First-principles data

BaLaCuSi3 (space group Fmmm) was studied in DFT (r2SCAN), where its interband ε_2 at 0.5 eV equals 20, its interband ε_2 at 0.75 eV equals 16, its interband ε_2 at 1 eV equals 16, its interband ε_2 at 1.25 eV equals 15, its interband ε_2 at 1.5 eV equals 14 and its interband ε_2 at 2 eV equals 15.

Within r²SCAN+rVV10 shifted to the HSE06 gap, C8H10Mn3N8O10 (space group P2_1/c, no. 14) is found to have a RI (long-wavelength limit) of 1.73, an optical dielectric constant of 3.00, a n(589 nm) of 1.77, a birefringence in the long-wavelength limit of 0.305, a Δn at 589 nm of 0.335 and a ν_d of 24.

Within DFT (r2SCAN), CrFeV2 (space group Fm-3m, no. 225) is found to have a volume-normalized absorption cross section of a small nanosphere in water (400–700 nm) of 11 μm²/μm³ and a volume-normalized absorption cross section of a small nanosphere in water (700–1350 nm) of 4.5 μm²/μm³.

Ge3SSc5 (space group P6_3/mcm, no. 193) was studied in DFT (r2SCAN), where its V_zz(Ge) equals 8.32 ×10²¹ V/m², its Ge quadrupolar asymmetry parameter η_Q equals 0.04, its size of the Ge NMR quadrupolar coupling C_Q equals 39.4 MHz, its highest nuclear quadrupole resonance frequency of germanium equals 6.57 MHz, its V_zz(S) equals -1.86 ×10²¹ V/m² and its S quadrupolar asymmetry parameter η_Q equals 0.00.

Within r²SCAN+rVV10 shifted to the HSE06 gap, Br6LiNa2Sc (space group R3, no. 146) is found to have a RI (long-wavelength limit) of 1.83, an optical dielectric constant of 3.34, a n(589 nm) of 1.88, a birefringence in the long-wavelength limit of 0.004, a Δn at 589 nm of 0.006 and a ν_d of 24.

Within DFT (r2SCAN), Ga2Ti2W (space group P4/mbm, no. 127) is found to have an average Bader charge of Ti of 1.31 e, an average Bader charge of W of -0.51 e and an average Bader charge of Ga of -1.05 e.

Within DFT (r2SCAN), AcBBaS4 (space group P2_1/m, no. 11) is found to have a number of 5p electrons per barium atom in filled states of 6.0, a DOS-weighted average of E − E_VBM over occupied Ba 5p states of -12.30 eV, a number of 6d electrons per actinium atom in filled states of 1.8, a number of 5f electrons per actinium atom in filled states of 0.5, a DOS-weighted average of E − E_VBM over occupied Ac 5f states of -2.68 eV and a number of 2p electrons per boron atom in filled states of 2.3.

Within DFT (r2SCAN), AgLa3Zn2 (space group P4/mmm, no. 123) is found to have an average Bader charge of La of 1.16 e, an average Bader charge of Ag of -1.22 e and an average Bader charge of Zn of -1.13 e.

CuMgF6 (space group R-3) was studied in DFT (r2SCAN), where its conduction-band effective mass equals 40.00 mₑ.

Within DFT (r2SCAN), B4HfNi2 (space group Immm, no. 71) is found to have a DOS at the Fermi level of 0.40 per eV per atom.

La4CoRh (space group C2/m) was studied in DFT (r2SCAN), where its 11 component of the elastic stiffness tensor in Voigt notation equals 21.5 GPa, its 12 component of the elastic stiffness tensor in Voigt notation equals 17.6 GPa, its 13 component of the elastic stiffness tensor in Voigt notation equals 20.4 GPa, its 22 component of the elastic stiffness tensor in Voigt notation equals 57.1 GPa, its 23 component of the elastic stiffness tensor in Voigt notation equals 37.0 GPa and its 33 component of the elastic stiffness tensor in Voigt notation equals 55.9 GPa.

Within DFT (r2SCAN), Cu3Ag (space group Pmmn) is found to have a 44 component of the elastic stiffness tensor in Voigt notation of 84.4 GPa, a 55 component of the elastic stiffness tensor in Voigt notation of 42.8 GPa and a 66 component of the elastic stiffness tensor in Voigt notation of 79.4 GPa.